DFT results

crystal, symmetry, case, theory, remark, result
amorphous Al2O3 with 7.2 OH per nm², -, "reaction [C3H7O]* + MoO2Cl2 → Cl* + [C3H7O]MoO2Cl at a full inhibitor layer of isopropanol (bound by iPrOH + OH* → C3H7O* + H2O; 3.6 per nm²), less one molecule per cell,, 1.11 nm² cell, gas at 10 Pa", transition-state theory on optB88-vdW//r2SCAN+rVV10, not checked against measurements; an unconfirmed saddle; one patch of a glass that a learned potential made; the slab has a lower form; with estimated vibrations, "Ea(from adsorbed state, 400 °C) in the Arrhenius rate law 0.89 eV; log k (base 10, k in s⁻¹) for the surface reaction from the adsorbed state at 400 °C 6.6; lg(k_rev/s⁻¹), T = 400 °C 9.9; log10 of the reaction probability at 400 °C -2.1"
amorphous Al₂O₃/amorphous In₃GaZn₂O₈ heterostructure, -, In atom (bonded to 5 O at 2.06 to 2.33 Å; 2.2 Å from the defect's centre; 1.1 Å into the amorphous In3GaZn2O8 from the interface) at an O vacancy with added 2 H (charge +4; 0.3 Å into the amorphous In3GaZn2O8 from the interface) in a stack, r2SCAN ΔSCF on HSE06 geometries, atoms' shifts narrowly missed their lab check; one small model of the interface; includes a wider rearrangement of the stack; the passivant doesn't stay bonded at the defect; a lower structure may be missing, In 3d XPS peak shift toward higher binding energy from the average position inside the amorphous In₃GaZn₂O₈ before the defect is introduced 0.71 eV
adsorbate-free Cu (111) facet, -, "C atom (bonded to H and 2 C; one of 2 alike) of intact adsorbed thiophene, coverage 1.14 × 10¹⁴ cm⁻²", RPBE ΔSCF on r2SCAN+rVV10 geometries, not checked against measurements, "core-level C 1s binding-energy shift (relative to C bonded to H and 2 C in gaseous thiophene, after adding the adsorbate-free surface's work function) -1.13 eV"
Ga vacancy near the interface of Al2O3 on GaN(0001), -, "4.2 Å into GaN from interface 2, N-polarity (000-1) face of GaN touching Al₂O₃, 4 bonds to N", TASK, one site in one model; one charge is only metastable; the defect moves or rebonds away from this site; includes a wider rearrangement of the stack; not converged with the cell's size; an unsure charge correction; the same calculation in HSE06 missed its lab check, energy of the +4/+3 transition level relative to the valence-band edge of GaN -0.49 eV
amorphous InGaZnO_x (In/Ga/Zn molar ratio 1/2/1), -, "O atom (bonded to 3 Ga; 2.90 Å from the defect) at an O vacancy (charge +2; the missing O was bonded to 2 Ga and 1 Zn; nearest metals Zn at 2.1 Å, Ga at 2.7 Å, Ga at 2.9 Å, Ga at 3.3 Å and Ga at 3.3 Å)", LAK on r2SCAN geometries, such values missed their lab check; a learned potential made the glass; includes a lasting rearrangement of the glass, ¹⁷O quadrupole coupling constant (C_Q) 4.24 MHz
AlH₃* → AlH₂* + H* on Al/Ni-terminated NiAl(110), -, -, rev-vdW-DF2, this method puts whole depositions too far uphill, energy of reaction with all species adsorbed separately -0.20 eV
clean C54-TiSi₂(001) surface, -, "reaction HfCp2Me2 → C12H15Hf* + H* (by C-H scission; HfCp2Me2 = bis(cyclopentadienyl)dimethylhafnium), surface cell area 1.57 nm²", r2SCAN+rVV10, this method missed its lab check on barriers; the slab has a lower form, transition-state energy relative to the separated reactants -0.81 eV; largest Ea from a path minimum 0.89 eV
a-Hf₂Si₂O₅N₂, -, "reaction Hf-O + H2O → Hf-OH + H-O of one molecule with one Hf-O bond, at one 1.89 Å bond picked as typical, with the attacked Hf bonded to 3 O and 2 N, and the leaving O to 1 Si and 1 Hf at an angle of 157° to the bond, with the molecule beside it, before it reacts", r2SCAN+rVV10, a learned potential made the glass, internuclear distance r between the attacked hafnium and the leaving oxygen 1.89 Å; separation between the Hf under attack and the incoming molecule's O 2.41 Å; interatomic distance between the reacting molecule's O and the migrating H 0.97 Å; d(O_leaving–H_transferred) 2.58 Å
β-Si₃N₄(0001) slab terminated by 6.0 NH₂ and 6.0 NH per square nanometer of surface, -, "Si atom (bonded to 4 Cl, and to N of the surface) of intact adsorbed SiCl4, coverage 0.67 × 10¹⁴ cm⁻²", r2SCAN+rVV10, -, minimum Si–Cl bond length 2.07 Å; longest Si–Cl bond 2.23 Å; Si(adsorbate)-N(surface) bond distance 1.84 Å; Δz above the uppermost heavy atom of the adsorbate-free surface 1.8 Å
the gas-phase dissociative ionization e⁻ + IrCp(CO)(NH3) → Ir(CO)(NH3)⁺ + Cp + 2 e⁻, -, -, PBE0-D3(BJ)//ωB97X-D3(BJ), not checked against measurements, thermochemical reaction threshold ΔE(0 K) 10.40 eV
the gas-phase reaction V(OEt)4 → V(OEt)3 + OEt, -, -, a collision-limit estimate on r2SCAN-D4//PBE0-D3(BJ), not checked against measurements, upper limit of log10 k∞ (k∞ in s⁻¹) at 200 °C -18.5; upper limit of log10 k∞ (k∞ in s⁻¹) at 300 °C -11.6; upper limit of log10 k∞ (k∞ in s⁻¹) at 400 °C -6.7
polar o-ZrO₂ with 6.25% of the cations replaced by Ti, -, "epitaxially strained to the (111) plane of the polar phase at -3% biaxial strain, in its own lowest-energy orientation, single Zr₃₀Ti₂O₆₄ SQS", DFT (LDA), not checked against measurements, shortest lattice parameter of the pseudocubic cell 4.949 Å; middle pseudocubic lattice parameter 4.956 Å; largest pseudocubic lattice parameter 5.133 Å
HfSiO4, I41/amd, "vacancy of O next to a vacancy of Si, charge -3, spin 1/2, about Cs symmetry, nucleus: Hf with 7 O at 2.12 to 2.27 Å, with the most spin", DFT-HSE06, -, ∫(ρ↑ − ρ↓) dV over the atom's Voronoi cell 0.459 electrons; s-orbital spin population in the atom's PAW sphere 0.009 electrons; PAW-sphere p spin population of the atom 0.011 electrons; atomic d spin population ρd (PAW sphere) 0.248 electrons
amorphous InGaZnO_x (In/Ga/Zn molar ratio 2/1/3), -, "O atom (bonded to 2 In and 1 Ga; 1.78 Å from the defect) at interstitial H (charge +1; as a hydroxyl; nearest metals Ga at 2.4 Å, In at 2.6 Å, In at 2.7 Å, In at 2.8 Å and In at 3.1 Å)", DFT-r2SCAN, such values missed their lab check; a learned potential made the glass, ¹⁷O quadrupole coupling constant (C_Q) 3.92 MHz; quadrupole asymmetry parameter η 0.41
surface decomposition of SiI₂N(CH₃)₂* to SiIN(CH₃)₂* + I* on the Si termination of Mo₃Si(110), -, -, harmonic transition-state theory on rev-vdW-DF2, this method missed its lab check on barriers; the saddle has no imaginary mode on a rigid slab, "log10 of the rate constant of the forward reaction in s⁻¹ at 200 °C 10.6; log10 of the rate constant of the forward reaction in s⁻¹ at 300 °C 10.9; log10 of the rate constant of the forward reaction in s⁻¹ at 400 °C 11.0; log10 of the reverse rate constant in s⁻¹ at 300 °C, per site at unit coverages 12.0"
formation of the OH⁺ fragment ion via e⁻ + Se(OH) → Se + OH⁺ + 2e⁻ in the gas phase, -, -, B2GP-PLYP-D3(BJ)//ωB97X-D3(BJ), not checked against measurements, thermochemical reaction threshold ΔE(0 K) 15.69 eV
pristine TiN(100), -, "surface Ti atom (bonded to 5 N, and to C of the adsorbate; 0.1 Å below the adsorbate-free surface's top heavy atom) beside intact adsorbed AlMe2Cl, coverage 0.86 × 10¹⁴ cm⁻²", r2SCAN on r2SCAN+rVV10 geometries, -, "Bader atomic charge q(Ti) in the electronic ground state 1.81 e; net Bader charge of the core-ionized titanium atom, core-hole charge included 1.43 e"
amorphous HfO₂ with 6.7 OH/nm², -, "reaction GaMe3 → GaMe2* + Me* (GaMe3 = trimethylgallium), surface cell area 1.19 nm²", r2SCAN+rVV10, this method missed its lab check on barriers; one patch of a glass that a learned potential made, activation barrier from the adsorbed state 0.73 eV; transition-state energy relative to the separated reactants -0.44 eV
amorphous SiO₂/monolayer MoS₂ stack, -, O atom (bonded to 1 S at 1.57 Å and 1 Si at 1.69 Å with an angle of 148°; 0.0 Å from the defect's centre; 0.3 Å into the amorphous SiO2 from the interface) at an O dangling bond (backed by one Si) (charge +1; 0.3 Å into the amorphous SiO2 from the interface) in a stack, r2SCAN ΔSCF on HSE06+D3(BJ) geometries, atoms' shifts narrowly missed their lab check; one small model of the interface; atoms move off their sites, XPS binding-energy shift of O 1s from the same atom's defect-free value 1.19 eV
Cu grain-boundary diffusion in the (11-21)[1-100] symmetric tilt GB of HCP Ru, -, -, RPBE, the same calculation in r2SCAN missed its lab check, ΔE_sub of Cu relative to the most stable Cu state there 0.00 eV; energy of the Cu_Ru–V_Ru pair relative to the most stable Cu state there 1.71 eV
amorphous hydrogenated silicon-rich nitride (SiN:H) with 13 atomic percent hydrogen (simulation cell Si₅₂N₅₆H₁₆), -, "reaction Si-N + H2O → Si-OH + H-N of one molecule with one Si-N bond, at one 1.81 Å bond picked for a low product, with the attacked Si bonded to 1 H, 2 N and 1 Si, and the leaving N to 3 Si at angles of 107° and 133° to the bond", PBE0-D3(BJ) on r2SCAN+rVV10 geometries, "barely checked against measurements; the glass is a bond-switching model; probably about 0.2 eV too low, to judge by coupled cluster on molecules", energy barrier relative to the most stable pre-reaction complex at the bond 1.01 eV
amorphous InGaZnO4, -, "In atom (neighbours O at 2.05, 2.07, 2.21 and 2.25 Å; H at 1.84 Å; nearest metal In at 3.08 Å; 1.84 Å from the defect) at an O vacancy holding one H (charge +1; as H on metal; the missing O was bonded to 2 In and 1 Zn; nearest metals In at 2.0 Å, In at 2.2 Å, Zn at 2.6 Å, Ga at 3.4 Å and Ga at 3.6 Å)", DFT-r2SCAN, "such values missed their lab check, which had only other elements; a learned potential made the glass; includes a lasting rearrangement of the glass", ¹¹⁵In quadrupole coupling C_Q (eQV_zz/h) -230 MHz; quadrupole asymmetry parameter η 0.74
diamond cubic elemental silicon, -, "defect pair of a substitutional indium dopant and an iron interstitial defect, charge 0, spin 3/2, about C2v symmetry, nucleus: Si with 3 Si at 2.33 to 2.34 Å, 1 Fe at 2.45 Å and 1 In at 2.62 Å, 2.45 Å from the atom with the most spin, mean of 2 alike", PBEsol on HSE06 geometries, the isotropic part lacks core polarization, ²⁹Si isotropic hyperfine coupling constant -2.37 MHz; anisotropic ²⁹Si hyperfine constant b (A∥ = a + 2b) -3.56 MHz
zincblende gallium(III) phosphide, F-43m, vanadium atom occupying a gallium lattice site, r2SCAN with HSE06 band edges, this method missed its lab check, q_max (stable charge states) 0.00 e; lowest stable net charge -1 e